At the r2SCAN+rVV10 level, the reaction Si-H* + SiMe3(NMe2) → Si-NMe2* + SiHMe3 (ligand's swap with surface hydrogen) on Si(100) (2×1) surface with two H per dimer, one on each dimer atom (cell cross-section 1.18 nm² parallel to the surface) shows a ZPE correction to the activation barrier, relative to the adsorbed state of -0.03 eV, a zero-point correction to E$_{TS}$, with the separated reactants as the zero of energy of -0.03 eV, a zero-point energy correction to the adsorption energy before reaction of 0.00 eV and a ZPE(separated products) − ZPE(separated reactants) of 0.02 eV.